DFT results

2H-GeSi, (10-10)-oriented surface, 16.9 Å film, hydrogen-capped / SCAN (remark: doubtful: it includes the strain energy of another functional's geometry) / γ (relative to bulk and molecular H2): 0.225 J m⁻²
4H-Ge (space group P63/mmc), (0001) surface, 13.2 Å film, hydrogen-capped / LDA (remark: doubtful: it includes the strain energy of another functional's geometry) / γ (relative to bulk and molecular H2): 0.228 J m⁻²
wurtzite CSi, (11-20)-oriented surface, 7.7 Å film, hydrogen-capped / GGA-PBE / γ (relative to bulk and molecular H2): -0.035 J m⁻²
c-Si, (111)-oriented surface, 15.7 Å film, hydrogen-capped / GGA-PBEsol / γ (relative to bulk and molecular H2): 0.148 J m⁻²
GeSn (space group P3m1), (11-20)-oriented surface, 6.5 Å film, hydrogen-capped / LDA (remark: doubtful: it includes the strain energy of another functional's geometry) / γ (relative to bulk and molecular H2): 0.299 J m⁻²